Computed values

## hexagonal In1 Pd3 [P63/mmc]
r2SCAN results
electrical resistivity at 300 K: 12.4 μΩ cm